DFT results

| formula | symmetry | system | functional | remark | result | lab value |
|---|---|---|---|---|---|---|
| antiperovskite AlCTi3 | - | - | hybrid DFT (HSE06) | - | computed E_gap 0.00 eV | - |
| HNbPo2 | R3m, No. 160 | 2D form, 2L | HISS | - | computed direct band gap 2.040 eV | - |
| ordered Mg0.5Zn0.5Sc2O4 | R3m, No. 160 | In_{Zn}, substitution level 1/4 | GAM | doubtful: it includes the strain energy of another functional's geometry | substitution energy E_sub 1.54 eV | - |
| MoNb6Ta | Cmcm, No. 63 | - | DFT (PBEsol) | - | volume per atom 17.2 A^3/atom | - |
| ordered Zn0.25Cd0.25Hg0.5Te | P-42m, No. 111 | - | hybrid DFT (HSE06) | doubtful: it includes the strain energy of another functional's geometry | ΔE_mix vs. P-43m ZnHg3Te4 and P-43m ZnCd3Te4 0.745 meV per atom | - |
| AsFrSe3(1 0 0) slab | P21, No. 4 | thickness t = 4.9 Å | DFT (PBEsol) | - | CBM depth below vacuum 3.53 eV | - |
| galena (PbS) | Fm-3m | Se substituting for Pb, 1 in 16 | DFT (r2SCAN) | - | substitution energy E_sub 3.01 eV | - |
| BW3 | Cmcm, No. 63 | V_{W}^{0} (11-fold site), supercell size: 24 atoms, chemical potential limit: B-rich | DFT (PBEsol) | - | energy of formation 3.00 eV | - |
| InIr2O6 | P-31m, No. 162 | N_{i}^{0}, periodic cell with 27 atoms | DFT (r2SCAN) | - | maximum host-atom displacement Δr_max 0.956 Å | - |
| V8Mo3WNi4 | I4/mmm | - | HSE12 | doubtful: the cell isn't fully relaxed | computed E_gap 0.00 eV | - |
| Cd2Cl6Mg | C2/m, No. 12 | - | rVV10 | - | average electron effective mass 0.38 m_0 | - |
| Fe3Co2 | I4/mmm | (001) surface, 7.0 Å film | DFT (r2SCAN) | - | vacuum work function 3.88 eV | - |
| EuZn11 | I41/amd, No. 141 | Li_{Zn} (site 1 of 3), substitution level 1/22 | DFT (r2SCAN) | - | substitution energy E_sub -0.48 eV | - |
| Nd2O2S | P-3m1, No. 164 | - | v2-sregTM | - | magnetic moment per atom 1.20 μ_B/atom | - |
| As2CaHg2Mg | P1, No. 1 | - | DFT (PBEsol) | - | calculated density 7.152 g/cm³; avg. NN distance rNN 2.732 Å; average distance between Ca and its 9 nearest neighbours 3.130 Å; average distance between Mg and its 9 nearest neighbours 3.127 Å | - |
| Pb6SSe2Te3 | P1 | Sb substituting for Te (site 2 of 3), 1 in 6 | SevenNet-0 (machine-learned potential) | - | substitution energy E_sub 0.96 eV | - |
| stannite-type Cu2GeHgS4 | - | vanadium-on-mercury substitution, substitution level 1/5 | DFT (r2SCAN) | doubtful: the run may have ended in a false, metastable or unconverged electronic or spin state | computed width of the largest electronic gap close to EF 0.513 eV; computed electronic gap between occupied and empty levels 0.000 eV | undoped Cu2GeHgS4 (high-temperature orthorhombic, Pmn21): band gap 1.6 eV |
| Li8N2Te | I41md, No. 109 | As_{N}, substitution level 1/8 | HSEsol | - | computed width of the largest electronic gap close to EF 2.843 eV; computed electronic gap between occupied and empty levels 2.843 eV | - |
| SnPtS4 | P2/m | - | rVV10 | - | average electron effective mass 0.48 m_0 | - |
| Hf2Se6V | P-31m, No. 162 | - | r²SCAN+rVV10 | - | volume per atom 23.7 A^3/atom | - |
| ScNbCo4 | F-43m | neutral Sc vacancy, 24-atom cell | vdW-DF-cx | - | average DOS within approximately ±0.4 eV of the Fermi level 1.335 states/eV per atom | - |
| ordered CdSnAs0.5Sb1.5 | C2, No. 5 | Cd_{As}^{0}, 32-atom cell, chemical potentials of the pure elements | hybrid DFT (HSE06) | doubtful: it includes the strain energy of another functional's geometry | energy of formation 1.52 eV | - |
| ordered Si0.5Ge0.5(1 0 0) slab | Pnnm, No. 58 | 11.1-Å-thick slab passivated with hydrogen | HSEsol | - | computed direct band gap 1.760 eV | - |
| cubic O3SrTi | - | Si_{O}, substitution level 1/24 | SevenNet-l3i5+D3(BJ) (machine-learned potential) | - | substitution energy E_sub 9.80 eV | - |